First-principles data

copper [Fm-3m], adsorbed atomic Cl on the (111) surface, unreconstructed vicinal (557) surface with A-type steps (close-packed, square microfacet), terrace width 12.4 Å, one Cl per 7.6 Å of step length, Cl in the hcp hollow site at the terrace center, bound to 3 terrace Cu atoms / r2SCAN+rVV10 on rescaled PBEsol geometries (remark: not checked against measurements) / relative energy ΔE with respect to the most favorable terrace site 0.04 eV